DFT results

At the HSE06 level, cubic perovskite TlMnF3 (+1% [001] uniaxial strain) shows a total magnetic moment per atom of 0.00 Bohr magnetons per atom.
At the TASK level, graţianite (MnBi2S4) (alternating spin-up and spin-down (001) planes) shows a total magnetic moment per atom of 0.00 Bohr magnetons per atom.
At the WC level, LuVPO in Pmma (in the unit cell of LuVAsO) shows a total magnetic moment per atom of 0.00 Bohr magnetons per atom.
At the HSE06 level, GaVSe4 in P-1 shows a total magnetic moment per atom of 0.10 Bohr magnetons per atom.